ZrMoS4 (space group P2/m) by optB88-vdW -> density of states within about 0.2 eV of the Fermi level 0.706 states/eV per atom, largest spin moment on one atom 0.000 μB